Calculated properties

3C-SiC (space group F-43m), Cr on C's site, charge +1, 3 unpaired electrons, Cr relaxed off the site, like an interstitial beside a vacancy, no free-carrier scattering, 1e20 defects/cm³ by r2SCAN + T-matrix and Boltzmann transport (remark: this method missed its lab check on dopants that give free carriers; the defect's scattering is probably a little low; leaves out scattering by the defect's spin or reorientation) -> mean phonon-defect scattering rate (2 THz) 0.72 ns⁻¹, mean phonon-defect scattering rate (3 THz) 7.1 ns⁻¹, mean phonon-defect scattering rate (4 THz) 180 ns⁻¹, mean phonon-defect scattering rate (6 THz) 140 ns⁻¹, mean phonon-defect scattering rate (8 THz) 230 ns⁻¹, mean phonon-defect scattering rate (12 THz) 150 ns⁻¹